Task: estimate the r2SCAN result for the C_Si defect near the polar-face SiO2/4H-SiC interface (3.8 Å into the 4H-SiC from interface 2, the C face, (000-1), of 4H-SiC against SiO2) (remark: one site in one model; shallow levels aren't counted).
Answer: stable charge state q for all Fermi levels in the 4H-SiC gap 0.00 e